Computed values

Crystal, Case, Theory, Remark, "Binding energy of the Ir 4f7/2 photoemission line (zero at the Fermi level, calibrated using one measured line) [eV]", ΔEB(Ir 4f7/2) relative to the substrate line [eV]
adsorbate-free Ir(111), "surface Ir atom (bonded to 9 Ir, and to N of the adsorbate; 0.1 Å above the adsorbate-free surface's top heavy atom; one of 2 alike) beside intact adsorbed Al(NMe2)3, 0.98 nm⁻² coverage", PBEsol ΔSCF on r²SCAN+rVV10 geometries, "its lab check passed, but had no case like this", 60.68, -0.13